First-principles data

| Compound | Case | Functional | Remark | RA_↑ [fΩ m²] | Specific resistance of the spin-down channel [fΩ m²] |
|---|---|---|---|---|---|
| Mo at the Σ11 (113)[1-10] symmetric tilt grain boundary in fcc Cu | substituting for Cu, 1.18 solute atoms per nm² | PBEsol + Landauer transport | the same calculation in r2SCAN missed its lab check on pure metals' clean boundaries; what a magnetic solute adds depends strongly on the functional; the functionals differ on the solute's moment; may not be converged; its magnetic state is unsure | 0.910 | 0.910 |
| Mn at the symmetric (10-13)[1-210] tilt GB in Ru (hcp) | replacing Ru, 1.5 solute atoms per nm² | r2SCAN + Landauer transport | this method missed its lab check on pure metals' clean boundaries; the functionals differ widely on the added resistance; what a magnetic solute adds depends strongly on the functional; may not be converged | 0.713 | 0.736 |
| Co at the Σ11 (113)[1-10] STGB in fcc Rh | replacing Rh, 1.19 solute atoms per nm² | PBEsol + Landauer transport | the same calculation in r2SCAN missed its lab check on pure metals' clean boundaries; what a magnetic solute adds depends strongly on the functional; may not be converged | 0.463 | 0.430 |
| Co on the Al site at the Σ3 (111)[1-10] symmetric tilt grain boundary of CsCl-type NiAl | solute coverage 3.52 atoms/nm² | PBEsol + Landauer transport | the same calculation in r2SCAN missed its lab check on pure metals' clean boundaries; what a magnetic solute adds depends strongly on the functional; may not be converged | 1.97 | 3.00 |
| the Σ25 (534)[11-2] symmetric tilt grain boundary in CsCl-type RuAl | - | r2SCAN + Landauer transport | this method missed its lab check on pure metals' clean boundaries | 2.48 | 2.30 |
| the bcc Mo(110) / 55.2 O atoms per nm² / bcc Mo(110) junction | listed from the bottom up, close-packed rows parallel | PBEsol + Landauer transport | the same calculation in r2SCAN missed its lab check on sharp joins of pure metals; an idealized interface; a lower structure may exist | 17.0 | 22.3 |